crystal & method & remark & valence offset (film less substrate) [eV] & conduction offset (film less substrate) [eV] & expt. \\
\hline
P42/mnm MgF2(100) on P-4m2 Si3Ge(112) [diamond structure (110)] & r2SCAN+rVV10 with HSE06 band edges & - & -6.85 & 1.96 & - \\
film of orthorhombic Sr$_2$Ta$_2$O$_7$(010) on half-Heusler LiAlSi(100) & r2SCAN+rVV10 with HSE06 band edges & - & -4.07 & -0.172 & - \\
film of tetragonal SnF$_4$(001) on hexagonal MoSe$_2$(0001) & r2SCAN+rVV10 with HSE06 band edges & - & -5.60 & -1.46 & - \\
film of cubic ZnSe(100) on tetragonal Cu$_2$ZnGeSe$_4$(001) & r2SCAN+rVV10 with HSE06 band edges & - & -0.0256 & 1.52 & - \\
film of zircon-type NbBO$_4$(110) on tetragonal TeO$_2$(100) & r2SCAN+rVV10 with HSE06 band edges & - & -1.41 & -1.23 & - \\
film of rhombohedral MoS$_2$(0001) on orthorhombic SrCaGe(001) & r2SCAN+rVV10 with HSE06 band edges & - & -0.923 & -0.369 & - \\
film of rhombohedral CaCN$_2$(01$\bar{1}$2) on tetragonal CuInSe$_2$(103) & r2SCAN+rVV10 with HSE06 band edges & - & -1.72 & 2.39 & - \\
film of chalcopyrite ZnSnSb$_2$(110) on cubic ScPdSb(110) & r2SCAN+rVV10 with HSE06 band edges & - & -0.432 & -0.470 & - \\
film of P-AuBr(001) on hexagonal Si$_3$N$_4$(10$\bar{1}$0) & r2SCAN+rVV10 with HSE06 band edges & - & 0.739 & -2.55 & - \\
film of α-BaCu$_2$S$_2$(100) on orthorhombic Ta$_3$N$_5$(001) & r2SCAN+rVV10 with HSE06 band edges & - & 0.342 & 0.138 & - \\
film of orthorhombic SrCO$_3$(001) on rhombohedral RbSmSe$_2$(10$\bar{1}$4) & r2SCAN+rVV10 with HSE06 band edges & 4f levels left out & -2.13 & 1.76 & - \\
film of tetragonal CsAgO(110) on hexagonal MoTe$_2$(0001) & r2SCAN+rVV10 with HSE06 band edges & - & 0.199 & 1.72 & - \\
film of trigonal CaSb$_2$O$_6$(10$\bar{1}$1) on orthorhombic InGaN$_2$(010) [wurtzite (10-10)], fit 3 & r2SCAN+rVV10 with HSE06 band edges & - & -2.42 & 0.793 & - \\
Fd-3m Ge(100) on P4mm BaTiO3(100) & r2SCAN+rVV10 with HSE06 band edges & - & 3.16 & 0.544 & the interface of Ge with BaTiO3: conduction band offset 0.1 eV (in size, approximate; epitaxial a-axis film on Ge with half-monolayer Sr template) \\
film of rhombohedral RbTbS$_2$(0001) on NaCl-type NaH(100) & r2SCAN+rVV10 with HSE06 band edges & 4f levels left out & 2.25 & 0.482 & - \\
film of scheelite CaWO$_4$(001) on hexagonal CdSe(11$\bar{2}$0) & r2SCAN+rVV10 with HSE06 band edges & - & -2.81 & 1.32 & - \\
P-3m1 Pr2O3(0001) on F-43m BP(110), fit 3 & r2SCAN+rVV10 with HSE06 band edges & 4f levels left out & -2.34 & 0.910 & - \\
film of rock-salt NiO(100) on tetragonal InGaAs$_2$(001) [zincblende (100)] & r2SCAN+rVV10 with HSE06 band edges & - & -1.93 & 2.13 & - \\
P-3m1 CaO2H2(0001) on P63mc ZnO(0001)A, fit 2 & r2SCAN+rVV10 with HSE06 band edges & - & -1.45 & 2.17 & - \\
R-3m RbNdS2(10-14) on F-43m YNiSb(110) & r2SCAN+rVV10 with HSE06 band edges & 4f levels left out & -2.15 & 0.522 & - \\
I4/mcm TlInTe2(110) on P63mc BeO(10-10) & r2SCAN+rVV10 with HSE06 band edges & - & 3.98 & -4.70 & - \\
P-4m2 HgCdTe2(100) [zincblende (110)] on I4/mmm Ca4Bi2O(001), fit 2 & r2SCAN+rVV10 with HSE06 band edges & - & -0.878 & -1.37 & - \\
film of tetragonal AgYTe$_2$(001) on monoclinic TiS$_3$(001) & r2SCAN+rVV10 with HSE06 band edges & - & 0.769 & 1.12 & - \\
film of trigonal BaMg$_2$As$_2$(0001) on hexagonal MoTe$_2$(0001), fit 2 & r2SCAN+rVV10 with HSE06 band edges & - & 0.535 & 0.900 & - \\